First-principles data

Task: estimate the r2SCAN+rVV10 result for N on P's site in free-standing monolayer phosphorene.
Answer: favored charge state with the Fermi energy at the gap centre 0.00 e